DFT results

| crystal | symmetry | case | functional | remark | result |
|---|---|---|---|---|---|
| scandium trialuminide | Pm-3m | potassium-on-aluminum substitution (K_Al), rich limits from the elemental reference phases or the onset of spontaneous vacancy formation, neglecting secondary compound phases | PBEsol on r2SCAN geometries | not checked against measurements | solution energy of K under Al-rich conditions, relative to bulk K 4.12 eV; solution energy of K under Sc-rich conditions, relative to bulk K 3.49 eV |
| normal-density SiO2 continuous random network generated by bond switching | - | one HF molecule, deepest energy well in a single cell, centered 2.6 Å from the closest atom of the undisturbed matrix, with a closest contact of 1.66 Å between H and O | rev-vdW-DF2 on r2SCAN+rVV10 geometries | not checked against measurements; the glass is a bond-switching model | energy of solution from the gas phase (negative if energetically favourable) -0.51 eV |
| Ti2CN | I41/amd | zinc-on-nitrogen substitution (Zn_N), ordered alloy | PBEsol on r2SCAN geometries | not checked against measurements | dissolution energy of Zn with bulk Zn and N2 as reference states 6.33 eV |
| added rhodium atom in amorphous SiO2 of normal density made by bond switching | - | q = -1, midgap Fermi level, mean over the most stable site in each supercell | r2SCAN+rVV10 on r2SCAN geometries | not checked against measurements; the glass is a bond-switching model | formation energy in the Rh-rich limit (bulk Rh reference) 5.29 eV; solution energy relative to a free Rh atom -0.50 eV |
| Rh interstitial in a-CaMgSi2O6 | - | q = +2, midgap Fermi level, mean over the most stable site in each supercell | PBEsol on r2SCAN geometries | not checked against measurements; a learned potential made the glass | formation energy in the Rh-rich limit (bulk Rh reference) 3.41 eV; solution energy relative to a free Rh atom -3.26 eV |
| rhodium aluminide | Pm-3m | iron-on-aluminum substitution (Fe_Al) | optB86b-vdW on r2SCAN geometries | not checked against measurements | dissolution energy of Fe with elemental bulk Fe and Al as reference states 1.91 eV |
| ruthenium monoaluminide | Pm-3m | niobium-on-aluminum substitution (Nb_Al), rich limits from the elemental reference phases or the onset of spontaneous vacancy formation, neglecting secondary compound phases | optB86b-vdW on r2SCAN geometries | not checked against measurements | solution energy of Nb under Ru-rich conditions, relative to bulk Nb -1.40 eV; solution energy of Nb under Al-rich conditions, relative to bulk Nb -0.14 eV |
| tantalum disilicide | P6222 | antimony-on-silicon substitution (Sb_Si), rich limits from the elemental reference phases or the onset of spontaneous vacancy formation, neglecting secondary compound phases | RPBE on r2SCAN geometries | not checked against measurements | solution energy of Sb under Ta-rich conditions, relative to bulk Sb 1.26 eV; solution energy of Sb under Si-rich conditions, relative to bulk Sb 1.93 eV |
| nickel disilicide | Fm-3m | gallium-on-silicon substitution (Ga_Si), rich limits from the elemental reference phases or the onset of spontaneous vacancy formation, neglecting secondary compound phases | optB86b-vdW on r2SCAN geometries | not checked against measurements | solution energy of Ga under Ni-rich conditions, relative to bulk Ga -0.73 eV; solution energy of Ga under Si-rich conditions, relative to bulk Ga -0.23 eV |
| Rh interstitial in a-As2Se3 | - | charge state 0, averaged over the lowest-energy site in each cell | r2SCAN+rVV10 on r2SCAN geometries | not checked against measurements; a learned potential made the glass; the guest binds to a flaw of the glass in some cells | formation energy in the Rh-rich limit (bulk Rh reference) -0.37 eV; solution energy relative to a free Rh atom -6.16 eV |
| an extra In atom in hydrogenated amorphous silicon carbonitride (SiCN:H) with 21% H | - | charge +1, Fermi level at mid-gap, mean over cells' lowest sites | DFT-r2SCAN | not checked against measurements; the glass is a bond-switching model; the guest binds to a flaw of the glass in some cells; the glass settled further in some cells | formation energy in the In-rich limit (bulk In reference) 1.16 eV; solution energy relative to a free In atom -1.24 eV |
| ruthenium monosilicide | Pm-3m | titanium-on-silicon substitution (Ti_Si), rich limits from the elemental reference phases or the onset of spontaneous vacancy formation, neglecting secondary compound phases | RPBE on r2SCAN geometries | not checked against measurements | solution energy of Ti under Ru-rich conditions, relative to bulk Ti -1.22 eV; solution energy of Ti under Si-rich conditions, relative to bulk Ti -0.74 eV |
| trimolybdenum silicide | Pm-3n | gallium-on-silicon substitution (Ga_Si), rich limits from the elemental reference phases or the onset of spontaneous vacancy formation, neglecting secondary compound phases | RPBE on r2SCAN geometries | not checked against measurements | solution energy of Ga under Mo-rich conditions, relative to bulk Ga -0.63 eV; solution energy of Ga under Si-rich conditions, relative to bulk Ga 0.60 eV |
| extra lanthanum atom in porous organosilicate glass (SiCOH) with a 2:3 methyl-to-Si ratio | - | q = +1, midgap Fermi level, mean over the most stable site in each supercell | HSE06 on r2SCAN geometries | not checked against measurements; the glass is a bond-switching model | solution energy relative to a free La atom -4.86 eV |
| In interstitial in a-La2O3 | - | q = +2, midgap Fermi level, mean over the most stable site in each supercell | PBEsol on r2SCAN geometries | not checked against measurements; a learned potential made the glass; an electronic state is unsure; the glass settled further in some cells; this method may prefer other sites | formation energy in the In-rich limit (bulk In reference) 0.39 eV; solution energy relative to a free In atom -2.34 eV |
| NbAl3 | I4/mmm | Si on Al's site, the lowest of the inequivalent sites, rich limits set by the pure elements or spontaneous vacancies, ignoring other compounds | RPBE on r2SCAN geometries | not checked against measurements | solution energy of Si under Nb-rich conditions, relative to bulk Si -0.31 eV; solution energy of Si under Al-rich conditions, relative to bulk Si 0.25 eV |
| tantalum(IV) carbide | Fm-3m | potassium-on-tantalum substitution (K_Ta) | DFT-r2SCAN | not checked against measurements | dissolution energy of K with elemental bulk K and Ta as reference states 6.60 eV |
| molybdenum mononitride | Pnma | vanadium-on-molybdenum substitution | PBEsol on r2SCAN geometries | not checked against measurements; the perfect host can distort, which makes this less sure | dissolution energy of V with elemental bulk V and Mo as reference states -1.25 eV |
| x = 1.75 composition of a-SiOₓ modeled by Si40O70 | - | one N2 molecule, deepest energy well in a single cell, centered 3.23 Å from the closest atom of the undisturbed matrix, with a closest contact of 3.11 Å between N and O | r2SCAN on r2SCAN+rVV10 geometries | not checked against measurements; the glass is a bond-switching model | energy of solution from the gas phase (negative if energetically favourable) -0.07 eV |
| interstitial Sc atom in fluorinated silicate glass (SiOF) containing 7% F | - | q = +3, midgap Fermi level, mean over the most stable site in each supercell | HSE06 on r2SCAN geometries | not checked against measurements; the glass is a bond-switching model | solution energy relative to a free Sc atom -2.30 eV |
| nickel monosilicide | Pnma | hafnium-on-nickel substitution (Hf_Ni), rich limits from the elemental reference phases or the onset of spontaneous vacancy formation, neglecting secondary compound phases | optB86b-vdW on r2SCAN geometries | not checked against measurements | solution energy of Hf under Ni-rich conditions, relative to bulk Hf 2.16 eV; solution energy of Hf under Si-rich conditions, relative to bulk Hf 1.18 eV |
| V interstitial in a-Cu50Ta50 | - | inserted into the largest voids, then relaxed, average over sites | DFT-r2SCAN | not checked against measurements; a learned potential made the glass | formation energy in the V-rich limit (bulk V reference) 0.77 eV; transition-state solution energy for the easiest hop, relative to bulk vanadium 1.77 eV |
| tantalum aluminum carbide (Ta2AlC) | P63/mmc | gold-on-carbon substitution (Au_C) | optB86b-vdW on r2SCAN geometries | not checked against measurements | solution energy of Au relative to bulk Au and diamond 8.01 eV |
| an extra Co atom in amorphous SiOₓ with x = 1.75 | - | charge 0, mean over cells' lowest sites | PBEsol on r2SCAN geometries | not checked against measurements; the glass is a bond-switching model | formation energy in the Co-rich limit (bulk Co reference) 3.00 eV; solution energy relative to a free Co atom -2.82 eV |
| NiAl | Pm-3m | Cr on Al's site | RPBE on r2SCAN geometries | not checked against measurements | dissolution energy of Cr with elemental bulk Cr and Al as reference states 1.62 eV |
| gold dialuminide | Fm-3m | antimony-on-gold substitution (Sb_Au) | DFT-r2SCAN | not checked against measurements | dissolution energy of Sb with elemental bulk Sb and Au as reference states 1.87 eV |
| tetragonal copper dialuminide (CuAl₂) | I4/mcm | substitutional Bi on the Al site, rich limits from the elemental reference phases or the onset of spontaneous vacancy formation, neglecting secondary compound phases | DFT-r2SCAN | not checked against measurements | solution energy of Bi under Cu-rich conditions, relative to bulk Bi 1.44 eV; solution energy of Bi under Al-rich conditions, relative to bulk Bi 1.68 eV |
| molybdenum hemicarbide | Pbcn | interstitial zinc (Zn_i) | RPBE on r2SCAN geometries | not checked against measurements | Zn defect formation energy (reference: elemental bulk Zn) 4.48 eV |
| zirconium | P63/mmc | substitutional antimony atom (Sb_Zr) | optB86b-vdW on r2SCAN geometries | not checked against measurements | Sb defect formation energy (reference: elemental bulk Sb) -1.47 eV |
| NbB2 | P6/mmm | Au on B's site | RPBE on r2SCAN geometries | not checked against measurements | dissolution energy of Au with elemental bulk Au and B as reference states 4.24 eV |
| amorphous SiOₓ (x = 1.75) containing one interstitial Ir atom | - | q = +3, midgap Fermi level, mean over the most stable site in each supercell | HSE06 on r2SCAN geometries | not checked against measurements; the glass is a bond-switching model | solution energy relative to a free Ir atom 1.58 eV |
| interstitial Rh in organosilicate glass (SiCOH) where methyl groups number one-third of the Si atoms | - | charge state 0, averaged over the lowest-energy site in each cell | HSE06 on r2SCAN geometries | not checked against measurements; the glass is a bond-switching model | solution energy relative to a free Rh atom -1.64 eV |